{"formula": "CO(ads) on Ir(100)", "case": "periodic surface cell of 1.19 square nanometres", "xc": "rev-vdW-DF2", "remark": "a forced packing, past saturation", "average binding energy per adsorbate at 15.1 per nm², with negative meaning bound [eV]": -1.59, "average binding energy per adsorbate at 16.8 per nm², with negative meaning bound [eV]": -1.27}
{"formula": "C₂H₄(ads) on Rh(100)", "case": "periodic surface cell of 1.16 square nanometres", "xc": "r2SCAN+rVV10//rev-vdW-DF2", "average binding energy per adsorbate at 6.0 per nm², with negative meaning bound [eV]": -1.39, "average binding energy per adsorbate at 6.9 per nm², with negative meaning bound [eV]": -1.18}